optPBE-vdW gives Ti3VMo2Ru2N4 (C2) an electronic density of states near the Fermi level (within about 0.4 eV) of 0.685 states/eV per atom and an alloy formation enthalpy from the Imm2 parent compounds Ti2MoRuN2 and V2MoRuN2 of 6.636 meV atom⁻¹.
HISS gives CGe2Pb3Si2 (Cm, monoclinic) an electronic density of states near the Fermi level (within about 0.4 eV) of 0.039 states/eV per atom and an alloy formation enthalpy from the I-42m parent compounds CGe2Si5 and CGe2Pb5 of 146.7 meV atom⁻¹.
LDA predicts that CaCdCu4O6 (Pmm2) (+3% biaxial strain in the (100) plane, other dimensions held) has an electronic density of states near the Fermi level (within about 0.4 eV) of 0.300 states/eV per atom.
HSE06 predicts that Sn2Pb5Si (R3m) has an electronic density of states near the Fermi level (within about 0.4 eV) of 0.176 states/eV per atom.